Q: What does DFT-PBE give for ScNbO4 (Cmmm, #65) (+1.5% [100] uniaxial strain)?
A: The lowest ω_opt(Γ) (< 0 if imaginary) is -132.9 cm-1.